According to TM, tin(II) oxalate (space group #15) (biaxially strained by -1.5% in the (001) plane) has a calculated band gap of 2.5 eV.